Simulation summary

When tetragonal Y2MgAg4Al3 (P-4m2) is calculated with DFT-r2SCAN, the reflectance at a wavelength of 450 nm is 42 %, the reflectance at a wavelength of 550 nm is 46 %, the reflectance at a wavelength of 633 nm is 67 % and the reflectance at a wavelength of 650 nm is 70 %.